Computed values

Within PBE, Ga6PSb5 in No. 8 (remark: doubtful: it includes the strain energy of another functional's geometry) is found to have a formation enthalpy of -0.2 eV atom⁻¹.

Within rev-vdW-DF2, WMoS4 in Pmma is found to have a formation enthalpy of -1.0 eV atom⁻¹.

K2Pb2Se5 in No. 15 was studied in PBEsol (remark: doubtful: it includes the strain energy of another functional's geometry), where its formation enthalpy equals -0.6 eV atom⁻¹.

YLaAl2O6 in No. 146 was studied in MACE-MPA-0 (machine-learned potential), where its formation enthalpy equals -3.2 eV atom⁻¹.

4H-ZnS in P63mc (started as P63mc (form 2)) was studied in revPBE (remark: doubtful: it includes the strain energy of another functional's geometry), where its formation enthalpy equals -0.8 eV atom⁻¹. In the lab, ZnS (sphalerite, F-43m) shows a formation enthalpy of -204.1 kJ/mol, or -1.058 eV/atom.

Within PET-OMAD-S (machine-learned potential), dipotassium trisulfide in No. 62 is found to have a formation enthalpy of -0.8 eV atom⁻¹. In experiments on K2S3 (orthorhombic, Cmc21), the formation enthalpy is -474 kJ/mol.

Within PET-OMAD-S (machine-learned potential), HgZnTe2 in P3m1 is found to have a formation enthalpy of -0.2 eV atom⁻¹.

BiGaSe2Te in No. 160 was studied in PBE+D3(BJ), where its formation enthalpy equals -0.3 eV atom⁻¹.